First-principles data

* near-interface N_O in an a-SiO2/a-InGaZnO4 stack, distance from interface 1 into the amorphous InGaZnO4: 1.3 Å: hybrid DFT (HSE06) (remark: one site in one model; the glass itself may hold the carrier; includes a wider rearrangement of the stack; an unsure charge correction; this method missed its lab check) (+5/0) charge transition level above the a-InGaZnO4 VBM 2.22 eV, (+5/-1) charge transition level above the a-InGaZnO4 VBM 2.21 eV